DFT results

We ran r2SCAN meta-GGA on an extra antimony atom in organosilicate glass (SiCOH) in which every Si bears one methyl group (charge q = -1, EF − E_VBM = Eg/2, mean of the per-cell minimum-energy sites) (remark: not checked against measurements; the glass is a bond-switching model) and found that its solution energy (against bulk Sb) is 3.50 eV and its solution energy (against a free Sb atom) is 0.96 eV.

We ran optB86b-vdW on r2SCAN geometries on substitutional Co on the Nb site (Co_Nb) in NbB2 (niobium diboride) (space group No. 191) (remark: not checked against measurements) and found that its solution energy (against bulk Co and bulk Nb) is 1.83 eV.

We ran DD-PBE0 on r2SCAN geometries on a single Cd impurity atom in fluorosilicate glass (FSG) (SiOF) with 7% F (charge q = +2, EF − E_VBM = Eg/2, mean of the per-cell minimum-energy sites) (remark: not checked against measurements; the glass is a bond-switching model) and found that its solution energy (against a free Cd atom) is 0.76 eV.

We ran r2SCAN meta-GGA on one Cl atom captured by the Ta monovacancy in Ta2N (ditantalum nitride) (space group No. 162) (Cl with 5 Ta and 4 N neighbors, incl. Ta vacancy formation, μ_Cl from HCl with H2 as product, μ_Ta from pure Ta) (remark: not checked against measurements) and found that its solution energy (without zero-point energy) is 3.98 eV and its solution energy (with zero-point energy) is 3.98 eV.

When Ru at an interstitial site (Ru_i) in tantalum nitride Ta4N3 (space group No. 139) (alloy with an ordered atomic arrangement) is calculated with r2SCAN meta-GGA (remark: not checked against measurements), the solution energy (against bulk Ru) is 6.05 eV.

We ran r2SCAN meta-GGA on Co on Mo's site in MoN (space group Pnma) (remark: not checked against measurements; the perfect host can distort, which makes this less sure) and found that its solution energy (against bulk Co and bulk Mo) is 1.22 eV.

When a single Sn impurity atom in fluorosilicate glass (FSG) (SiOF) with 7% F (charge state 0, averaged over the lowest-energy site in each cell) is calculated with HSE06 on r2SCAN geometries (remark: not checked against measurements; the glass is a bond-switching model), the solution energy (against a free Sn atom) is -0.16 eV.

When an extra Pb atom in hydrogenated amorphous silicon carbonitride (SiCN:H) with 39% H (charge +2, Fermi level at mid-gap, mean over cells' lowest sites) is calculated with DD-PBE0 on r2SCAN geometries (remark: not checked against measurements; the glass is a bond-switching model; the glass settled further in some cells), the solution energy (against a free Pb atom) is 0.42 eV.